Computed values

* gaseous CoCl2(PMe3), name: dichloro(trimethylphosphine)cobalt: G0W0@ωB97X-D3(BJ)//ωB97X-D3(BJ) (remark: not checked against measurements) binding energy of occupied level 1 (counted from the highest, with levels of like energy grouped) 8.9 eV, binding energy of occupied level 2 (counted from the highest, with levels of like energy grouped) 9.4 eV, binding energy of occupied level 3 (counted from the highest, with levels of like energy grouped) 10.0 eV, binding energy of occupied level 4 (counted from the highest, with levels of like energy grouped) 10.2 eV, binding energy of occupied level 5 (counted from the highest, with levels of like energy grouped) 10.3 eV, binding energy of occupied level 6 (counted from the highest, with levels of like energy grouped) 10.6 eV
* In-Zn-O in the amorphous phase (In:Zn at. ratio 1:2), O atom (bonded to 1 In and 3 Zn at 1.92 to 2.19 Å), defect-free quenched configuration #7: r2SCAN with semicore states (remark: such values missed their lab check; a learned potential made the glass) quadrupole coupling C_Q of ¹⁷O 1.96 MHz
* reaction Cu(hfac)(cod)* → Cu(CF3C(O)CC(CF3)O)(cod)* + H* on Al-terminated θ-CuAl2(001) precovered with 1.6 hfac per nm², 1.83 nm² cell, cod: 1,5-cyclooctadiene, hfac: hexafluoroacetylacetonate: rev-vdW-DF2 (remark: this method missed its lab check on clean surfaces' barriers; the surface itself rearranges; the layer rearranges into a higher form than its reference, and a lower one may exist; an adsorbed state may be short-lived; it may split as it lands) activation barrier from the adsorbed reactant 2.19 eV
* bare GaN(10-10), recoil ejection of Ga from the surface, kick along the outward normal to the Ga atom, which has 4 Ga-N bonds to the surface and lies 0.82 Å below the highest atom, 0.99 nm² cell at 0 K: r2SCAN+rVV10 on r2SCAN geometries (remark: not checked against measurements) frozen-atom removal energy (to take neutral Ga far away with every atom frozen) 10.90 eV
* amorphous 4:1:1 indium-gallium-zinc oxide, O atom (bonded to 3 In and 1 Ga; 3.92 Å from the defect) at an O vacancy with one H 4.1 Å away (charge -1; as H on metal; the missing O was bonded to 3 In and 1 Ga; the metals nearest to the vacant site are In at 1.6 Å, In at 1.7 Å, In at 2.5 Å, In at 3.3 Å and In at 3.4 Å): r²SCAN (remark: not checked against measurements; a learned potential made the glass; it may ionize in a larger cell; metals trap two of the electrons, and in HSE06 such forms are almost never as stable as charge +1; without the cell's charged background, about 0.2 eV higher per unit of positive charge; with the core hole its sign may differ) initial-state O 1s binding-energy shift (relative to its element's mean in the defect-free film) 0.21 eV, initial-state O 1s binding-energy shift (relative to the same atom without the defect) 0.16 eV
* iridium interstitial in amorphous TiO₂, in charge state +3, mean value across supercells: PBEsol on r2SCAN geometries (remark: not checked against measurements; a learned potential made the glass) barrier to migrate 10 Å from its lowest site 3.03 eV
* sapphire (Al₂O₃), substitutional Hf impurity at the Al site adjacent to an interstitial H atom, net magnetization 1 μB (q = -1), 0 μB (q = -2), metastable geometry for q = -1: DD-r2SCAN mass-weighted displacement ΔQ between the charge states (-1/-2) 4.36 amu^½ Å, largest displacement of an atom between the charge states (-1/-2) 0.66 Å
* In-As bond breaking by acid hydrolysis (H₃O⁺, aqueous) in the In(OH)₂(H₂O)-AsH₂ cluster model of InAs, 3 additional explicit water molecules, 1 M etchant, hydrolysis: DLPNO-CCSD(T)/CBS//B3LYP-D4 plus ωB97M-V/SMD solvation (remark: this method missed its lab check; the metal has fewer neighbors than in many solids, so may react far more easily than its film; the metal may hold too few waters; ωB97M-V's barriers on metals are below measured ones) log10 of the Eyring rate per bond in s⁻¹ (25 °C, 1 mol/L of etchant) -5.9